According to r²SCAN, a single Ge ↔ In site swap in In$_{4}$GeS$_{4}$ in Pa$\bar{3}$ (charge: 0) has a swap energy ΔE$_{swap}$ for two nearby atoms of 0.89 eV.
According to r²SCAN, a single Na ↔ Os site swap in NaOsO$_{3}$ in Pnma (charge: 0) has a swap energy ΔE$_{swap}$ for two nearby atoms of 3.52 eV.
According to r²SCAN, a single O ↔ S site swap in La$_{4}$O$_{4}$Se$_{2}$S in Amm2 (charge: 0) (remark: ends as another defect, in which an exchanged atom lies far from the site that it was given) has a swap energy ΔE$_{swap}$ for two nearby atoms of 2.91 eV.
According to r2SCAN+U, a single Bi ↔ Fe site swap in rhombohedral BiFeO$_{3}$ in R3c (charge: 0) has a swap energy ΔE$_{swap}$ for two nearby atoms of 3.12 eV.
According to r2SCAN+U, a single B ↔ V site swap in calcite-type VBO$_{3}$ (charge: 0) (remark: ends as another defect, in which an exchanged atom lies far from the site that it was given) has a swap energy ΔE$_{swap}$ for two nearby atoms of 3.24 eV.
At the r2SCAN+U level, a single O ↔ V site swap in monoclinic V$_{2}$O$_{3}$ (charge: 0) (remark: ends as another defect, in which an exchanged atom lies far from the site that it was given) shows a swap energy ΔE$_{swap}$ for two nearby atoms of 9.46 eV.
According to r²SCAN, Bi and La on each other's sites in La6BiO12 in R-3 (charge: 0) has a swap energy ΔE$_{swap}$ for two nearby atoms of 1.40 eV.
According to r²SCAN, a single Cu ↔ Pt site swap in Sc$_{4}$Pt$_{3}$Cu in R$\bar{3}$m (charge: 0) has a swap energy ΔE$_{swap}$ for two nearby atoms of 0.06 eV.
At the r²SCAN level, a single Si ↔ Zr site swap in zircon-type ZrSiO$_{4}$ (charge: 0) shows a swap energy ΔE$_{swap}$ for two nearby atoms of 7.73 eV.
At the r²SCAN level, Ni and Pt on each other's sites in NiPt3Si4 in P21/m (charge: 0) shows a swap energy ΔE$_{swap}$ for two nearby atoms of -0.07 eV.
At the r2SCAN+U level, a single La ↔ Ti site swap in orthorhombic LaTiO$_{3}$ in Pnma (charge: 0) shows a swap energy ΔE$_{swap}$ for two nearby atoms of 4.20 eV.
According to r²SCAN, Pt and Sn on each other's sites in CaPtSn in Pnma (charge: 0) has a swap energy ΔE$_{swap}$ for two nearby atoms of 1.83 eV.
According to r2SCAN+rVV10, a single Mg ↔ Zn site swap in MgZnSe$_{2}$ in Cm (charge: 0) has a swap energy ΔE$_{swap}$ for two nearby atoms of 0.00 eV.
At the r²SCAN level, a single In ↔ Pd site swap in SrPdIn$_{4}$ in Cmcm (charge: 0) shows a swap energy ΔE$_{swap}$ for two nearby atoms of 1.02 eV.
At the r²SCAN level, a single Ba ↔ W site swap in Ba$_{3}$W$_{2}$O$_{9}$ in R$\bar{3}$c (charge: 0) (remark: ends as another defect, in which an exchanged atom lies far from the site that it was given) shows a swap energy ΔE$_{swap}$ for two nearby atoms of 7.25 eV.
At the r²SCAN level, Be and Cu on each other's sites in Cu2BeGeS4 in I-42m (charge: 0) shows a swap energy ΔE$_{swap}$ for two nearby atoms of 0.14 eV.
According to r²SCAN, a single Rh ↔ Si site swap in ScRh$_{3}$Si$_{7}$ in R$\bar{3}$c (charge: 0) has a swap energy ΔE$_{swap}$ for two nearby atoms of 2.25 eV.
According to r²SCAN, a single Al ↔ Ca site swap in Ca$_{11}$Al$_{14}$O$_{32}$ in C2 (charge: 0) has a swap energy ΔE$_{swap}$ for two nearby atoms of 2.67 eV.
At the r²SCAN level, a single Mg ↔ Sb site swap in MgSb$_{2}$O$_{4}$ in P4$_{2}$/mbc (charge: 0) (remark: ends as another defect, in which an exchanged atom lies far from the site that it was given) shows a swap energy ΔE$_{swap}$ for two nearby atoms of 3.36 eV.
According to r²SCAN, a single Co ↔ P site swap in MnP-type CoP (charge: 0) has a swap energy ΔE$_{swap}$ for two nearby atoms of 3.90 eV.
At the r²SCAN level, a single Cr ↔ Ti site swap in AgCrTiS$_{4}$ in I2$_{1}$2$_{1}$2$_{1}$ (charge: 0) shows a swap energy ΔE$_{swap}$ for two nearby atoms of -0.01 eV.
According to r²SCAN, a single Si ↔ Y site swap in Y$_{2}$SiO$_{4}$(CO$_{3}$) in P$\bar{1}$ (charge: 0) (remark: ends as another defect, in which an exchanged atom lies far from the site that it was given) has a swap energy ΔE$_{swap}$ for two nearby atoms of 6.44 eV.
According to r2SCAN+rVV10, a single Sb ↔ Te site swap in hexagonal Sb$_{2}$Te in P$\bar{3}$m1 (charge: 0) has a swap energy ΔE$_{swap}$ for two nearby atoms of 0.21 eV.
At the r²SCAN level, a single Ga ↔ S site swap in hexagonal Ga$_{2}$S$_{3}$ (charge: 0) (remark: ends as another defect, in which an exchanged atom lies far from the site that it was given) shows a swap energy ΔE$_{swap}$ for two nearby atoms of 4.06 eV.
At the r²SCAN level, Au and Rh on each other's sites in Ba8Rh2Au3 in C2/m (charge: 0) shows a swap energy ΔE$_{swap}$ for two nearby atoms of -0.18 eV.
At the r²SCAN level, a single Ge ↔ V site swap in V$_{3}$GeC in Cmcm (charge: 0) shows a swap energy ΔE$_{swap}$ for two nearby atoms of 4.71 eV.
According to r²SCAN, a single Y ↔ Zn site swap in YZnAsO in P4/nmm (charge: 0) has a swap energy ΔE$_{swap}$ for two nearby atoms of 4.53 eV.
At the r2SCAN+rVV10 level, a single P ↔ S site swap in NiPS$_{3}$ in C2/m (charge: 0) shows a swap energy ΔE$_{swap}$ for two nearby atoms of 3.25 eV.
According to r²SCAN, a single Li ↔ Sr site swap in LiSr$_{3}$IrO$_{6}$ in C2/c (charge: 0) has a swap energy ΔE$_{swap}$ for two nearby atoms of 1.98 eV.
According to r²SCAN, a single Sr ↔ Y site swap in SrY$_{2}$F$_{8}$ in C2/m (charge: 0) has a swap energy ΔE$_{swap}$ for two nearby atoms of 1.33 eV.
At the r²SCAN level, a single Mn ↔ Ni site swap in Mn$_{3}$Ni$_{5}$ in Cmmm (charge: 0) shows a swap energy ΔE$_{swap}$ for two nearby atoms of 0.06 eV.
At the r²SCAN level, Ca and Cu on each other's sites in Ca2CuO3 in Immm (charge: 0) shows a swap energy ΔE$_{swap}$ for two nearby atoms of 3.73 eV.